Simulation summary

crystal, space group, theory, result, experiment
Ge3As2Te6, R-3m, rev-vdW-DF2, theoretical density 6.25 g/cm³; decomposition energy (negative if stable) 9 meV atom⁻¹, "density 6.29 g/cm³ (trigonal, X-ray density)"
AgVO4, "C2/c, no. 15", r2SCAN+U, magnetic moment 0.00 Bohr magnetons per atom, -